formula; case; method; remark; nuclear quadrupole interaction constant C_Q(¹¹⁵In) [MHz]
reduced-density amorphous InGaZnO₄ (ρ = 4.75 g cm⁻³); "In atom (bonded to 5 O; 3.96 Å from the defect) at interstitial H (charge -1; as a hydroxyl; nearest metals In at 2.5 Å, Zn at 2.6 Å, In at 2.8 Å, Zn at 2.8 Å and Zn at 2.8 Å)"; HSE06 on r²SCAN geometries; "such values missed their lab check, which had only other elements; a learned potential made the glass; metals trap two of the electrons, and in HSE06 such forms are almost never as stable as charge +1; includes a lasting rearrangement of the glass"; -134